When the 13 O atoms (those within 4 Å of the defect) at an O vacancy holding one H (charge +1; as H on metal; the missing O was bonded to 1 In, 1 Ga and 2 Zn; nearest metals Zn at 1.7 Å, Zn at 1.9 Å, Ga at 2.2 Å, In at 2.5 Å and Zn at 3.1 Å) in underdense amorphous InGaZnO4 of density 4.75 g/cm³ is calculated with r2SCAN meta-GGA (remark: not checked against measurements; a learned potential made the glass; without the cell's charged background, about 0.2 eV higher per unit of positive charge), the average initial-state O 1s core-level binding energy shift relative to the same atoms in the defect-free structure is 0.09 eV.
We ran r2SCAN meta-GGA on the 12 O atoms (those within 4 Å of the defect) at interstitial H (charge -1; as H on metal; nearest metals Zn at 1.7 Å, Zn at 1.7 Å, Zn at 2.4 Å, Zn at 3.1 Å and In at 3.1 Å) in amorphous In-Ga-Zn-O (In:Ga:Zn = 1:3:2) (remark: not checked against measurements; a learned potential made the glass; usually not the lowest form at this charge; without the cell's charged background, about 0.2 eV higher per unit of positive charge) and found that its average initial-state O 1s core-level binding energy shift relative to the same atoms in the defect-free structure is -0.08 eV.
When the 10 O atoms (those within 4 Å of the defect) at interstitial H (charge -1; as H on metal; nearest metals Zn at 1.7 Å, In at 2.0 Å, In at 2.8 Å, In at 3.0 Å and Zn at 3.1 Å) in amorphous In-Ga-Zn-O (In:Ga:Zn = 5:1:6) is calculated with r2SCAN meta-GGA (remark: not checked against measurements; a learned potential made the glass; usually not the lowest form at this charge; without the cell's charged background, about 0.2 eV higher per unit of positive charge), the average initial-state O 1s core-level binding energy shift relative to the same atoms in the defect-free structure is -0.07 eV.
When the model's 22 O atoms bonded to two Si in the amorphous SiO2 on the channel's lower face in a stack of HfO2/SiO2 dielectric stack on the (001) surface of Si0.75Ge0.25 constrained in plane to the Si lattice constant is calculated with PBEsol on HSE06 geometries (remark: atoms' shifts narrowly missed their lab check; one small model of the interface; the alloy is an ordered stand-in; includes this model's interface dipole), the average initial-state O 1s core-level shift relative to the mean binding energy inside the amorphous SiO2 on the top surface of the channel is 0.06 eV, the lowest oxygen 1s binding-energy shift without final-state effects, measured from the mean line position inside the amorphous SiO2 on the channel's upper surface is -0.59 eV and the maximum initial-state O 1s core-level shift relative to the mean line inside the amorphous SiO2 on the upper face of the channel is 0.72 eV.
We ran r2SCAN meta-GGA on the 14 O atoms (those within 4 Å of the defect) at an O vacancy holding one H (charge -1; as H on metal; the missing O was bonded to 3 In; nearest metals In at 1.8 Å, In at 1.9 Å, In at 2.1 Å, Ga at 3.5 Å and In at 3.7 Å) in amorphous In-Ga-Zn-O (In:Ga:Zn = 3:1:1) (remark: not checked against measurements; a learned potential made the glass; it may ionize in a larger cell; metals trap two of the electrons, and in HSE06 such forms are almost never as stable as charge +1; without the cell's charged background, about 0.2 eV higher per unit of positive charge) and found that its average initial-state O 1s core-level binding energy shift relative to the same atoms in the defect-free structure is -0.04 eV.
We ran r2SCAN meta-GGA on the 12 O atoms (those within 4 Å of the defect) at interstitial H (charge -1; as H on metal; nearest metals In at 1.9 Å, In at 2.2 Å, In at 2.6 Å, In at 3.2 Å and In at 3.3 Å) in amorphous In-Ga-Zn oxide (In:Ga:Zn = 10:1:1) (remark: not checked against measurements; a learned potential made the glass; usually not the lowest form at this charge; without the cell's charged background, about 0.2 eV higher per unit of positive charge) and found that its average initial-state O 1s core-level binding energy shift relative to the same atoms in the defect-free structure is -0.08 eV.
When the 21 O atoms (those within 4 Å of the defect) at an O vacancy holding one H (charge -1; as H on metal; the missing O was bonded to 1 Ga and 2 Zn; nearest metals In at 1.6 Å, In at 1.8 Å, Zn at 1.9 Å, Zn at 3.5 Å and In at 3.6 Å) in amorphous In-Ga-Zn oxide (In:Ga:Zn = 5:1:3) is calculated with r2SCAN meta-GGA (remark: not checked against measurements; a learned potential made the glass; it may ionize in a larger cell; metals trap two of the electrons, and in HSE06 such forms are almost never as stable as charge +1; without the cell's charged background, about 0.2 eV higher per unit of positive charge), the average initial-state O 1s core-level binding energy shift relative to the same atoms in the defect-free structure is -0.12 eV.
When the 13 O atoms (those within 4 Å of the defect) at an O vacancy (charge +2; the missing O was bonded to 3 In and 1 Ga; nearest metals Ga at 2.1 Å, In at 2.4 Å, In at 2.6 Å, Ga at 3.2 Å and In at 3.3 Å) in a-In-Ga-O (cation ratio In:Ga = 2:1) is calculated with r2SCAN meta-GGA (remark: not checked against measurements; a learned potential made the glass; without the cell's charged background, about 0.2 eV higher per unit of positive charge), the average initial-state O 1s core-level binding energy shift relative to the same atoms in the defect-free structure is 0.13 eV.